First-principles data

According to r²SCAN+rVV10, the (010) surface of Na6BP(PO4)2 (space group Imm2) has a surface energy of 0.14 J/m².

According to r²SCAN, a (2 1 1)-oriented Au₃Hg surface (space group Pm3̄m) has a surface energy of 0.64 J/m².

At the r²SCAN level, a (011̄2)-oriented Pd₃GeO₈ surface (space group R3̄m) (remark: may be polar) shows a surface energy of 1.34 J/m².

According to r²SCAN, a (2 0 1)-oriented V₃W₆Mo₂ surface (space group C2/m) has a surface energy of 3.62 J/m².